Computed values

DFT (PBEsol) run on LiHg2AlSe4 (I-4) (remark: doubtful) finished: direction-averaged optical dielectric constant = 7.962, directionally averaged long-wavelength refractive index = 2.822
HSE06+D3 run on C8H6Se2 (#14), at 4 GPa finished: a-axis length = 9.094 Å, cell length b = 5.326 Å, lattice parameter c = 7.306 Å, density ρ = 2.650 g cm⁻³, average distance from each atom to its closest neighbor = 1.210 Å, minimum first-shell coordination distance d_min of Se = 1.841 Å
DFT (r2SCAN) run on Cu5 Ge1 (#155), +1.5% uniaxial strain along [11-20] finished: volume = 12.1 Å3/atom
DFT (PBEsol) run on Ag2 Mn1 Sb2 Se6 (#12) finished: formation energy = -0.22 eV per atom